wurtzite GaN in P63mc, Ti substitutional on Ga, charge 0, spin 1/2, about Cs symmetry, nucleus: N with 3 Ga at 1.93 to 1.94 Å and 1 Ti at 2.01 Å, 2.01 Å from the atom with the most spin, mean of 2 alike by r2SCAN on HSE06 geometries (remark: in a test radical the isotropic part was over 25% off the all-electron value) -> ¹⁴N isotropic hyperfine coupling constant -2.41 MHz, axial part b of the ¹⁴N hyperfine interaction (A∥ = a_iso + 2b) 0.52 MHz
β-N4Si3, Y substitutional on Si, charge +1, spin 1, about Cs symmetry, nucleus: N with 2 Si at 1.68 Å and 1 Y at 2.20 Å, 3.0 Å from the atom with the most spin by HSE -> ¹⁴N isotropic hyperfine coupling constant 3.69 MHz, axial part b of the ¹⁴N hyperfine interaction (A∥ = a_iso + 2b) 0.90 MHz, quadrupolar coupling constant C_Q for nitrogen-14 1.60 MHz, η 0.72, site spin magnetisation (Voronoi-cell integration) 0.030 electrons, s-projected spin magnetization within the atom's PAW sphere 0.003 electrons